crystal; functional; computed minimum vertical band gap [eV]; measured
2H-zinc sulphide; r²SCAN; 2.817; band gap = 3.91 eV (2H, 2 K, gap at Gamma)